First-principles data

According to HSE06, Li3CmSe3 (R-3, rhombohedral) has a calculated electronic band gap of 3.45 eV.

According to r²SCAN, TiVC (Pnma, orthorhombic) has a reflectivity for light of wavelength 450 nm of 48 %, a reflectivity for light of wavelength 550 nm of 49 %, a reflectivity for light of wavelength 633 nm of 50 % and a reflectivity for light of wavelength 650 nm of 51 %.

At the r2SCAN+U level, NaWO3 (Pm-3m) shows an interband imaginary permittivity ε″ at 0.5 eV of 2.3, an interband imaginary permittivity ε″ at 0.75 eV of 22, an interband imaginary permittivity ε″ at 1 eV of 34, an interband imaginary permittivity ε″ at 1.25 eV of 9.8, an interband imaginary permittivity ε″ at 1.5 eV of 3.9 and an interband imaginary permittivity ε″ at 2 eV of 1.2.

According to r²SCAN, Y2Rh2Zn (Immm) has a K0 of 113 GPa.

According to r²SCAN, GaRhMoO6 (P4_2nm, tetragonal) has an energy separation ΔE to the next valence band of 0.00 eV.

According to r²SCAN, PtCuGa (P3m1, trigonal) has an average Bader volume per Pt atom of 18.6 Å^3, an average Bader volume per Cu atom of 11.3 Å^3 and an average Bader volume per Ga atom of 11.7 Å^3.

At the r²SCAN level, CaIrPdGa2 (P4/nmm, tetragonal) shows a n(Ga 4p) per atom summed over filled states of 2.2 and a normalized first moment of the occupied Ga 4p projected density of states about EF of -3.35 eV.

At the r2SCAN+U level, CaCuMg6O8 (P4/mmm, tetragonal) shows a n(Cu 3d) per atom summed over filled states of 9.3, a normalized first moment of the occupied Cu 3d projected density of states about EF of -4.19 eV, a n(O 2p) per atom summed over filled states of 5.4 and a normalized first moment of the occupied O 2p projected density of states about EF of -3.54 eV.

According to r²SCAN, La2InAlO6 (P2_1/c, monoclinic) has an elastic stiffness constant C44 of 97.1 GPa, an elastic stiffness constant C55 of 88.7 GPa, an elastic stiffness constant C66 of 77.9 GPa, an elastic stiffness constant C15 of 0.7 GPa, an elastic stiffness constant C25 of 11.3 GPa and an elastic stiffness constant C35 of -14.1 GPa.

According to r2SCAN+rVV10, PbInClF2 (P2_1/m, monoclinic) has an energy separation ΔE to the next valence band of 0.58 eV.

At the r²SCAN level, Ca2CuIn3 (Cm, monoclinic) shows a volume of 24.7 Å^3/atom.

At the HSE06 level, Ba2CaTe2 (P4/mbm, tetragonal) shows a calculated electronic band gap of 0.00 eV.